Simulation summary

## Mg2Pt9Ga (P4/mmm)
DFT (r2SCAN) results
mean Bader basin volume (Mg): 4.9 Å³
mean Bader basin volume (Pt): 17.9 Å³
mean Bader basin volume (Ga): 10.2 Å³

## BaLaCr2O8 (C2)
r2SCAN+U results
mean Bader basin volume (Ba): 24.8 Å³
mean Bader basin volume (La): 20.5 Å³
mean Bader basin volume (Cr): 7.5 Å³
mean Bader basin volume (O): 18.2 Å³

## Li5MnCl8 (Cmmm)
r2SCAN+U results
mean Bader basin volume (Li): 3.6 Å³
mean Bader basin volume (Mn): 9.4 Å³
mean Bader basin volume (Cl): 30.1 Å³

## Sr6Ag2O (P21/c)
DFT (r2SCAN) results
mean Bader basin volume (Sr): 27.8 Å³
mean Bader basin volume (Ag): 62.1 Å³
mean Bader basin volume (O): 19.3 Å³

## NiPdO3 (C2/c)
r2SCAN+U results
mean Bader basin volume (Ni): 10.6 Å³
mean Bader basin volume (Pd): 11.0 Å³
mean Bader basin volume (O): 11.6 Å³

## Ni6IrZn5 (Immm)
DFT (r2SCAN) results
mean Bader basin volume (Ni): 11.5 Å³
mean Bader basin volume (Ir): 17.1 Å³
mean Bader basin volume (Zn): 11.0 Å³

## Rb3Ce2MgS6 (C2/m)
r2SCAN+rVV10 results
mean Bader basin volume (Rb): 27.5 Å³
mean Bader basin volume (Ce): 19.3 Å³
mean Bader basin volume (Mg): 6.4 Å³
mean Bader basin volume (S): 33.4 Å³

## C16H16O5S (P-1)
r2SCAN+rVV10 results
mean Bader basin volume (C): 10.0 Å³
mean Bader basin volume (H): 6.4 Å³
mean Bader basin volume (O): 16.3 Å³
mean Bader basin volume (S): 5.5 Å³

## Ni4PtCu15 (P4/mmm)
DFT (r2SCAN) results
mean Bader basin volume (Ni): 11.4 Å³
mean Bader basin volume (Pt): 17.4 Å³
mean Bader basin volume (Cu): 11.0 Å³

## LaPdSi (P21/c)
DFT (r2SCAN) results
mean Bader basin volume (La): 21.8 Å³
mean Bader basin volume (Pd): 22.7 Å³
mean Bader basin volume (Si): 20.5 Å³

## BaTeO3 (Pnma)
DFT (r2SCAN) results
mean Bader basin volume (Ba): 24.4 Å³
mean Bader basin volume (Te): 20.9 Å³
mean Bader basin volume (O): 16.4 Å³

## BaNi2Ga2 (P21/c)
DFT (r2SCAN) results
mean Bader basin volume (Ba): 26.4 Å³
mean Bader basin volume (Ni): 17.2 Å³
mean Bader basin volume (Ga): 19.7 Å³

## VPd2 (Immm)
DFT (r2SCAN) results
mean Bader basin volume (V): 10.4 Å³
mean Bader basin volume (Pd): 16.5 Å³

## Bi4As3Se (Pm)
r2SCAN+rVV10 results
mean Bader basin volume (Bi): 27.4 Å³
mean Bader basin volume (As): 27.5 Å³
mean Bader basin volume (Se): 29.3 Å³

## Pd7S4 (P2_12_12)
DFT (r2SCAN) results
mean Bader basin volume (Pd): 15.8 Å³
mean Bader basin volume (S): 16.6 Å³

## Ba2Zn(P3O9)2(O2)5 (C2/c)
DFT (r2SCAN) results
mean Bader basin volume (Ba): 25.0 Å³
mean Bader basin volume (Zn): 12.2 Å³
mean Bader basin volume (P): 3.0 Å³
mean Bader basin volume (O): 16.9 Å³